Computed values

At the transition-state theory on rev-vdW-DF2//r²SCAN+rVV10 (no better than guessing on published processes) level, the initial uptake of MoOF4 with no inhibitor on bare Mo(110) against SiOCH (modelled by methylated amorphous SiO2 with 2.8 Si-CH3 and 1.4 OH per nm²) (precursor at 10 Pa) (remark: this method missed its lab check on sticking probabilities; first steps on ideal surfaces, not a film's selectivity; one patch of a glass that a learned potential made; the slab may have a lower form; this approach missed its lab check on selectivity; uptake on Mo(110) may be too high) shows an orders of magnitude by which uptake on Mo(110) is faster than on SiOCH at 250 °C of 5.4, an orders of magnitude by which uptake on Mo(110) is faster than on SiOCH at 400 °C of 5.2 and an orders of magnitude by which uptake on Mo(110) is faster than on SiOCH at 550 °C of 5.0.